Calculated properties

diffusion of the interstitial N along the coincidence interface of Al3Sc(111) with two sheets of graphene, matched at 3:16 surface cells, rotated by 30°, graphene strained by 1.8% and 1.8% | r2SCAN+rVV10 (remark: the same calculation in r2SCAN missed its lab check; an idealized interface) | segregation energy from the same defect in bulk Al3Sc (negative if bound) -0.62 eV
polar orthorhombic (Pca21) ZrO2 with S on 3.12% of the anion sites, stress-free, Zr32O62S2 cell, uniform polarization reversal through the tetragonal structure | HSE06 on r2SCAN+rVV10 geometries (remark: not checked against measurements; the tetragonal structure is distorted) | switching barrier 68.8 meV per formula unit
pristine Cu(110), N atom (in H3N2; bonded to H and N, and to 2 Cu of the surface) of the adsorbed product of the step N2H4 → NHNH2* + H* (N2H4 dissociates at a bond to H), coverage 0.93 × 10¹⁴ cm⁻² | PBEsol ΔSCF on r2SCAN+rVV10 geometries (remark: not checked against measurements; the product may have lower forms) | core-level N 1s binding-energy shift (relative to N bonded to 2 H and N in gaseous N2H4, after adding the adsorbate-free surface's work function) -2.53 eV
wurtzite AlN in P63mc, Os on Al's site, net spin 2 μB at charge -1 and 3 μB at charge -2 | HSE06 + one-dimensional multiphonon theory (remark: a lower electronic state was found; the carrier changes its orbital on the way; one vibration describes it poorly; such values missed their lab check badly, and real capture can be far faster) | direct multiphonon capture cross-section at 300 K (electron capture at charge -1) 4.2e-17 cm² | direct multiphonon capture cross-section at 150 K (electron capture at charge -1) 5.7e-18 cm² | direct multiphonon capture cross-section at 450 K (electron capture at charge -1) 9.8e-17 cm² | direct multiphonon capture coefficient at 300 K (electron capture at charge -1) 8.9e-10 cm³/s | activation energy of the capture cross-section near 300 K (electron capture at charge -1) 0.06 eV